Calculated properties

HSE06 run on wurtzite GaN (P63mc), Tc on Ga's site, charge +1, spin 1/2, about Cs symmetry, nucleus: Tc with 4 N at 1.92 to 2.01 Å, part of the defect and with the most spin (remark: transition-metal guests' couplings missed their lab check; the orbital term is left out, and may be large) finished: ⁹⁹Tc hyperfine A-tensor eigenvalue with the smallest absolute value = -19.6 MHz, middle-magnitude principal component of the technetium-99 hyperfine interaction = -363 MHz, largest-magnitude principal value of the ⁹⁹Tc hyperfine tensor = -415 MHz, ⁹⁹Tc isotropic HFCC from core polarisation alone = -73.2 MHz
ωB97X-D3(BJ) run on the product complex of the gas-phase ligand exchange MoCp2Cl2 + Si2H6 → MoHCp2Cl + SiH3SiH2Cl, singlet finished: Mo-Cl bond length (bond that breaks during the reaction) = 4.64 Å, Mo–Cl Mayer BO (bond cleaved in the reaction) = 0.00, Si-H bond length (bond that breaks during the reaction) = 3.10 Å, Si–H Mayer BO (bond cleaved in the reaction) = 0.00, Mo–H separation for the bond created by the reaction = 1.66 Å, Mo-H Mayer bond order (bond formed by the reaction) = 0.82